First-principles data

- near-interface C interstitial in nitrided SiO<sub>2</sub>/4H-SiC on the polar faces, 2.2 Å into the amorphous SiO2 from interface 2, the C face, (000-1), of 4H-SiC against nitrided SiO2, bonded to 1 O + 1 Si at charge +2, bonded to 1 O + 2 Si at charge -2: HSE06 (remark: one site in one model; a metastable level; includes a wider rearrangement of the stack; this method missed its lab check) +1/0 trap level above the valence band edge of 4H-SiC 0.44 eV, energy of the 4H-SiC CBM above the +1/0 transition level 2.70 eV, Fermi level above the amorphous SiO<sub>2</sub> VBM at which charge states +1 and 0 have equal formation energy 2.73 eV, (+1/0) charge transition level below the CBM of amorphous SiO<sub>2</sub> 4.74 eV